First-principles data

We ran RPBE//rev-vdW-DF2 on *CH3CHCH2 → *CH2CHCH2 + *H on Ni2Al3(10-11) (Al-terminated) and found that its reaction barrier measured from the adsorbed reactant is 1.13 eV and its transition-state energy referenced to the vapour-phase reactant is 0.19 eV.

When N2H4(a) → NH2NH(a) + H(a) on the Rh(211) surface with a preadsorbed chlorine density of 5.6 atoms/nm² (slab cell with a surface area of 1.07 nm²) is calculated with rev-vdW-DF2 (remark: this method missed its lab check on clean surfaces' barriers; the layer rearranges into a higher form than its reference, and a lower one may exist), the reaction barrier measured from the adsorbed reactant is 1.06 eV, the E_TS − E(separately adsorbed products) is 0.84 eV and the change in apparent activation energy relative to the clean surface, both measured from the gas phase is 0.26 eV.

When the splitting of surface-bound SiH4 into adsorbed SiH3 and one hydrogen adatom on the silicon-terminated (112) face of tetragonal WSi2 precovered with 14.5 oxygen atoms per square nanometer (surface cell area 1.24 nm²) is calculated with rev-vdW-DF2 (remark: this method missed its lab check on clean surfaces' barriers; the surface itself rearranges; the layer has a lower arrangement that the search missed; the barrier may be too high, as the path starts above the reactants' lowest state; the layer rearranges into a higher form than its reference, and a lower one may exist; may include a further rebuilding of the surface), the reaction barrier measured from the adsorbed reactant is 2.16 eV.

We ran r2SCAN+rVV10//rev-vdW-DF2 on the reaction HCOOH* → CHOH* + O* on Mo(110) precovered with 1.7 (CH3)3CN per nm² (1.75 nm² cell) (remark: the same calculation in rev-vdW-DF2 missed its lab check on clean surfaces' barriers) and found that its reaction barrier measured from the adsorbed reactant is 0.42 eV and its E_TS − E(separately adsorbed products) is 1.74 eV.

We ran RPBE//rev-vdW-DF2 on the reaction AlH2(CH3)* → AlH2* + CH3* on Al/Cu-terminated θ-CuAl2(101) and found that its reaction barrier measured from the adsorbed reactant is 0.73 eV and its transition-state energy referenced to the vapour-phase reactant is -0.42 eV.

When the reaction Hacac* → acac* + H* on Ni/Si-terminated NiSi(010) (axes b < a < c) (Hacac: acetylacetone (enol), acac: acetylacetonate) is calculated with optB88-vdW//rev-vdW-DF2 (remark: the same calculation in rev-vdW-DF2 missed its lab check), the reaction barrier measured from the adsorbed reactant is 0.32 eV and the transition-state energy referenced to the vapour-phase reactant is -1.94 eV.

We ran optB88-vdW//rev-vdW-DF2 on CH3Cl* dissociation to CH3* + Cl* on the RuAl(110) surface exposing both Al and Ru (remark: the same calculation in rev-vdW-DF2 missed its lab check) and found that its reaction barrier measured from the adsorbed reactant is 0.76 eV and its transition-state energy referenced to the vapour-phase reactant is 0.06 eV.

When CH3CH2CH2C* → CH3CH2CHC* + H* on the Si/Ti-terminated C54-TiSi2(131) surface (lattice parameters a < b < c) is calculated with r2SCAN+rVV10//rev-vdW-DF2 (remark: the same calculation in rev-vdW-DF2 missed its lab check), the reaction barrier measured from the adsorbed reactant is 0.79 eV.

When HBr dissociation (HBr* → Br* + H*) on NbSi2(10-12), Si terminated, at a Br precoverage of 6.5 per nm² (surface cell area 1.53 nm²) is calculated with optB88-vdW//rev-vdW-DF2 (remark: the same calculation in rev-vdW-DF2 missed its lab check on clean surfaces' barriers; the surface itself rearranges), the reaction barrier measured from the adsorbed reactant is 0.69 eV, the E_TS − E(separately adsorbed products) is 1.34 eV and the transition-state energy referenced to the vapour-phase reactant is 0.37 eV.

We ran RPBE//rev-vdW-DF2 on oxygen loss from adsorbed HCHO (HCHO* → CH2* + O*) on the Ru(0001) slab carrying 1.9 preadsorbed C5H4Me groups per nm² (surface cell area 1.59 nm²) and found that its reaction barrier measured from the adsorbed reactant is 0.80 eV and its E_TS − E(separately adsorbed products) is 1.73 eV.

We ran optB88-vdW//rev-vdW-DF2 on the reaction Cu(dmap)* → Cu* + dmap* on Al/Cu-terminated η2-CuAl(001) (axes b < c < a) (dmap: 1-dimethylamino-2-propoxide) (remark: the same calculation in rev-vdW-DF2 missed its lab check; the surface itself rearranges; DFT didn't follow the whole path) and found that its reaction barrier measured from the adsorbed reactant is 0.46 eV.

When the reaction Co(EtCp)2* → Co(cyclo[C(CHCH3)CHCHCHCH])(EtCp)* + H* on Si-terminated CoSi2(111) precovered with 5.4 Cl per nm² (1.49 nm² cell) is calculated with optB88-vdW//rev-vdW-DF2 (remark: the same calculation in rev-vdW-DF2 missed its lab check on clean surfaces' barriers; includes a transfer of charge that depends on the cell, and is probably overstated), the reaction barrier measured from the adsorbed reactant is 1.34 eV.